We ran GGA-PBEsol on AgHgGa$_2$O$_4$ in P-6m2, #187 and found that its enthalpy of formation is -1.3 eV atom⁻¹.
We ran r2SCAN+D4 on a nanosheet of SiS$_2$ (2L, θ = 180°, S aligned over a deeper S atom) and found that its ionization potential (IP) is 6.7 eV.
We ran HSE06 on CsRbC$_2$N$_2$ in Pm, #6 ((1+1) SL) and found that its mass density is 3.062 g/cm3, its mean nearest-neighbor separation is 1.833 Å, its unit cell dimension a is 4.193 Å, its length of lattice vector b is 5.746 Å, its lattice constant c is 6.109 Å and its interaxial angle β in the conventional cell is 94.91 deg.
We ran r²SCAN on B11 TiAg and found that its unit cell dimension a is 2.901 Å, its lattice constant c is 8.146 Å, its mass density is 7.543 g/cm3, its mean nearest-neighbor separation is 2.846 Å and its Ti–neighbour distance averaged over the 12 closest atoms is 2.874 Å. In the lab, it shows a = 4.11 Å (tP4).
When MoWSiGe3 in Amm2 (1 + 1 superlattice) is calculated with r²SCAN, the elastic Debye temperature θ$_D$ is 546.0 K.
When Mn$_2$FeGe in F-43m, #216 is calculated with r²SCAN (remark: doubtful: the run may have ended in a false, metastable or unconverged electronic or spin state), the density of states N(E) averaged over approximately E$_F$ ± 0.4 eV is 0.732 states/eV per atom and the largest atomic spin magnetic moment is 3.375 μB.
We ran r2SCAN+SOC on V5Pt in Cmmm (remark: doubtful: it includes the strain energy of another functional's geometry) and found that its enthalpy of formation is -0.3 eV atom⁻¹.
We ran HSE06 on Ta$_3$Fe$_2$ in I4/mmm, #139 (remark: doubtful: it includes the strain energy of another functional's geometry) and found that its enthalpy of formation is 0.1 eV atom⁻¹.
We ran r²SCAN on Ti$_2$In$_2$N in R-3m, #166 and found that its enthalpy of formation is -0.9 eV atom⁻¹.
When AuAlZn in P4/mmm, #123 ((2+2) SL) is calculated with GGA-PBEsol, the volume per atom is 18 Å^3/atom.
We ran HSE06 on NbMoAs$_2$ in Imm2, #44 ((1+1) SL) and found that its density of states N(E) averaged over approximately E$_F$ ± 0.4 eV is 0.320 states/eV per atom, its modulus of rigidity (Hill average) is 113.6 GPa, its Hill-averaged Young's modulus is 286.0 GPa, its highest Γ-point phonon frequency of the simulation cell is 306.4 cm^-1, its Poisson's ratio ν$_H$ in the Hill approximation is 0.259 and its polycrystalline longitudinal sound velocity is 6.396 km/s.
We ran r²SCAN on a nanosheet of CaMgSbI (2L, parallel, top-layer I over bottom-layer Sb) and found that its EA is 3.5 eV.
We ran PET-MAD-S 1.6 (machine-learned potential) on Sr$_2$Ag$_2$PBi in P3m1, #156 and found that its elastic stiffness constant C$_{44}$ is 25.71 GPa, its Poisson's ratio ν$_H$ in the Hill approximation is 0.245, its polycrystalline longitudinal sound velocity is 3.542 km/s, its polycrystalline shear wave velocity is 2.058 km/s and its elastic Debye temperature θ$_D$ is 227.2 K.
When CuBSeS in I212121 (1 + 1 superlattice) is calculated with LDA, the volume per atom is 15 Å^3/atom.
We ran r²SCAN on Na2Cu2BrClI2 in P3m1 (2 + 2 superlattice) and found that its CBM effective mass is 0.29 m0.
We ran SevenNet-0 (machine-learned potential) on Hf2Zr2CuZnGa2 in R-3m (2 + 2 superlattice) and found that its volume per atom is 18 Å^3/atom.